Within r²SCAN+D4, alpha′-Ga₂S₃ (#9) (remark: the highest of several in any direction) is found to have a LO phonon frequency at Γ of 435 cm⁻¹. Experiment gives Ga2S3 (γ, F-43m) a zone-centre LO phonon of 10.8 THz (298 K, infrared reflectivity).
cubic CoKF₃ was studied in LDA (remark: the highest polar mode's; the same as its TO mode, since it is a metal in this method), where its LO phonon frequency at Γ equals 486 cm⁻¹.
pyrochlore La2Hf2O7 (Fd-3m) was studied in PBEsol (remark: the highest of several), where its LO phonon frequency at Γ equals 637 cm⁻¹.
Ca(OH)2 (P-3m1) was studied in HSEsol (remark: the highest of several in any direction), where its LO phonon frequency at Γ equals 3858 cm⁻¹.
perovskite MgKF₃ was studied in LDA (remark: the highest of several), where its LO phonon frequency at Γ equals 595 cm⁻¹.
Within r2SCAN, rock-salt InTe (remark: the same as its TO mode, since it is a metal in this method) is found to have a LO phonon frequency at Γ of 81.9 cm⁻¹.
α-MoO3 (Pnma) was studied in PBE+U (remark: it relaxed far from the starting structure; the highest of several in any direction), where its LO phonon frequency at Γ equals 1025 cm⁻¹.
layered CoLiO₂ was studied in RPBE (remark: the highest of several in any direction), where its LO phonon frequency at Γ equals 597 cm⁻¹.
Within RPBE, anosovite-type Ta₃N₅ (remark: the highest of several in any direction) is found to have a LO phonon frequency at Γ of 903 cm⁻¹.
scheelite-type MoBaO₄ was studied in r²SCAN+rVV10 (remark: the highest of several in any direction), where its LO phonon frequency at Γ equals 916 cm⁻¹.
rock-salt EuS was studied in vdW-DF-cx (remark: the same as its TO mode, since it is a metal in this method), where its LO phonon frequency at Γ equals 221 cm⁻¹. In the lab, it shows a zone-centre LO phonon of 278 cm⁻¹ (cubic, 2 K, IR measurement).
Within r2SCAN, ZnCr2O4 (Fd-3m) (remark: the highest of several; with HSE06's ε∞) is found to have a LO phonon frequency at Γ of 716 cm⁻¹.
ferroelectric NaNO₂ was studied in r²SCAN+D3 (remark: the highest of several in any direction), where its LO phonon frequency at Γ equals 1389 cm⁻¹.
Within PBE, chalcostibite CuSbS₂ (#62) (remark: the highest of several in any direction) is found to have a LO phonon frequency at Γ of 323 cm⁻¹.
YbTe (#225) was studied in PBE+D3 (remark: the same as its TO mode, since it is a metal in this method), where its LO phonon frequency at Γ equals 126 cm⁻¹. In the lab, it shows a zone-centre LO phonon of 145 cm⁻¹ (IR).
Within revPBE, rutile MnF2 (P42/mnm) (remark: the highest of several in any direction) is found to have a LO phonon frequency at Γ of 433 cm⁻¹.